First-principles data

With LDA on r2SCAN+rVV10 geometries, we obtain for a free-standing (101) film of 6 cation layers cut from tetragonal (P42/nmc) HfO2 (indexed on a 3.6 × 3.6 × 5.2 Å cell, with 2 H2O taken up on each face, doped with 1 Ti for Hf per 45 Å² cell, dopants in the middle layers) (remark: not checked against measurements) a solution energy (taking up rutile TiO2 and giving off monoclinic HfO2) of 0.095 eV per Ti. With LDA on r2SCAN+rVV10 geometries, we obtain for an unsupported 6-cation-layer Hf0.5Zr0.5O2 (-111) slab cleaved from the monoclinic P21/c phase (Hf and Zr in alternate planes, with 2 H2O taken up on each face, doped with 1 Ti for Hf per 44 Å² cell, dopants in the middle layers) (remark: not checked against measurements) a solution energy (taking up rutile TiO2 and giving off monoclinic HfO2) of 0.345 eV per Ti.